Ba-alloyed SrTiO₃ perovskite with 3 Ba on the Sr sublattice per 4 formula units, lowest arrangement found, (111) film at -2% biaxial strain, space group Pm, pseudocubic axes a ≤ b ≤ c
functional: r²SCAN+rVV10
remark: this method missed its lab check; functionals disagree on how polar it is; for one orientation of the dopants; the cell is polar, so this may be a frozen ferroelectric's response; r2SCAN+rVV10 missed a lab check of how strain shifts anatase's soft mode; omits the quantum motion that keeps real SrTiO3 non-polar
relative weight of the soft mode in the phonon part of the permittivity (E ∥ b): 0.10
relative contribution of the soft mode to the lattice dielectric constant along c: 0.10